{"formula": "orthorhombic LuRuGe", "sg": "Pnma", "case": "geometry optimized at the r²SCAN level, axis convention b < a < c", "xc": "LAK + Boltzmann transport with a constant mean free path", "remark": "not checked against measurements", "transverse orbital magnetoresistance ratio averaged over three axes for field times mean free path of 100 T nm [%]": 1.5, "transverse orbital magnetoresistance ratio averaged over three axes for field times mean free path of 1000 T nm [%]": 44, "relative resistivity change from orbital motion in a longitudinal magnetic field, averaged over three axes at Bℓ = 100 T nm [%]": 0.85, "relative resistivity change from orbital motion in a longitudinal magnetic field, averaged over three axes at Bℓ = 1000 T nm [%]": 17}
{"formula": "amorphous HfO2 with 6.7 OH per nm²", "case": "O atom (bonded to H and O; accepting an H bond from O, donating an H bond to O) of intact adsorbed H2O2, coverage 0.84 per nm²", "xc": "r2SCAN+rVV10", "remark": "one small patch, and a learned potential made the glass", "O-H bond distance [Å]": 0.99, "bond length d(O-O) [Å]": 1.46, "H···A distance as acceptor A in O–H···A [Å]": 2.15, "H-bond distance between its own H and the accepting O atom [Å]": 1.71, "perpendicular height above the outermost heavy atom of the adsorbate-free substrate [Å]": -1.0}
{"formula": "CH₃N(CH₂)CHO* → CH₃NCHO* + CH₂* on Cu(111)", "xc": "optB88-vdW//rev-vdW-DF2", "remark": "the same calculation in rev-vdW-DF2 missed its lab check", "energy barrier for the surface reaction from the adsorbed initial state [eV]": 1.27}
{"formula": "BCl₃ crystal", "case": "molecular crystal, space group P63/m, Z = 2 in the primitive cell", "xc": "rev-vdW-DF2", "remark": "this method missed its lab check on differences between like compounds; probably too high, as the crystal has no thermal expansion or disorder", "molar entropy of sublimation at T = 298 K and p = 1 bar [J/(mol K)]": 148}
{"formula": "Lu2Ni3Si5", "sg": "Ibam", "case": "r2SCAN structure, axes c < a < b", "xc": "HSE06 + Boltzmann transport with a constant relaxation time", "remark": "the same calculation in r2SCAN missed its lab check on Hall coefficients for a constant mean free path", "normal Hall coefficient at 295 K (low field along a, negative for n-type conduction) [×10⁻¹⁰ m³/C]": 7.72, "ordinary Hall coefficient R0 at 295 K in a weak field parallel to b (negative for electron-like carriers) [×10⁻¹⁰ m³/C]": 8.64, "initial slope dρ_H/dB of the ordinary Hall resistivity at 295 K for B ∥ c (negative if electron-like) [×10⁻¹⁰ m³/C]": 14.5, "ordinary Hall coefficient R0 in the weak-field limit at 295 K, averaged over directions (negative for electron-like carriers) [×10⁻¹⁰ m³/C]": 10.3}
{"formula": "reaction hfac* → CHC(CF3)O* + CF3CO* on Rh(111)", "case": "hfac: hexafluoroacetylacetonate", "xc": "rev-vdW-DF2", "remark": "not checked against measurements", "reaction energy for separately adsorbed reactants and products [eV]": -0.02}
{"formula": "CO-covered Ru(101̄5)", "case": "cell cross-section 1.35 nm^2", "xc": "optB88-vdW//rev-vdW-DF2", "remark": "a forced packing, past saturation", "average chemisorption or physisorption energy per adsorbate at 17.7 per nm², negative if bound [eV]": -1.17}
{"formula": "orthorhombic Rh₂Si", "sg": "Pnma", "case": "Rhᵢ, Rh-Rh dumbbell on the Rh site, approximately along ⟨010⟩", "xc": "RPBE + dilute-defect thermodynamics with r2SCAN vibrations", "remark": "not checked against measurements", "log10 ceq (per lattice site) at 400 °C, stoichiometric composition": -25.6, "log10 of the equilibrium defect concentration per lattice site at 400 °C with 0.2 at.% excess Rh": -23.2, "log10 of the equilibrium defect concentration per lattice site at 400 °C with 0.2 at.% excess Si": -30.3}
{"formula": "breakdown of Ti(HCl)(NH₂)Cl₃ already adsorbed on N/Ti-terminated TiN(100) into Ti(NH₂)Cl₃* and HCl*", "xc": "r2SCAN+rVV10//rev-vdW-DF2", "remark": "the same calculation in rev-vdW-DF2 missed its lab check; freeing the products takes more than this barrier; only an estimate, as no saddle converged; a reactant or product has no intact minimum", "energy barrier for the surface reaction from the adsorbed initial state [eV]": 0.13}
{"formula": "the gas-phase dissociative ionization e⁻ + CH2Cl → CH2 + Cl⁺ + 2 e⁻", "xc": "B2GP-PLYP-D3(BJ)//ωB97X-D3(BJ)", "remark": "not checked against measurements", "thermochemical onset at 0 K [eV]": 16.87}
{"formula": "a-InGaZnO₄ at a low density of 5.24 g/cm³", "case": "Ga atom (neighbours O at 1.88, 1.89, 1.90 and 2.04 Å; nearest metal Zn at 3.01 Å; 1.94 Å from the defect) at an O vacancy (charge +1; the missing O was bonded to 1 In, 2 Ga and 1 Zn; nearest metals Ga at 1.8 Å, Ga at 1.9 Å, In at 2.7 Å, Zn at 2.9 Å and Zn at 3.7 Å)", "xc": "HSE06 on r2SCAN geometries", "remark": "a learned potential made the glass; this form is never the stable one in HSE06", "atomic s spin population ρs in the PAW sphere [electrons]": 0.011, "p-electron spin moment of the atom within its PAW sphere [electrons]": 0.022, "d-projected spin population within the atomic PAW sphere [electrons]": 0.010}
{"formula": "glassy Ga₂O₃", "case": "O atom (bonded to 3 Ga at 1.83 to 2.01 Å), melt-quench model no. 3, without defects", "xc": "HSE06 on r2SCAN geometries", "remark": "such values missed their lab check; a learned potential made the glass", "nuclear quadrupole coupling constant C_Q of ¹⁷O [MHz]": 6.10}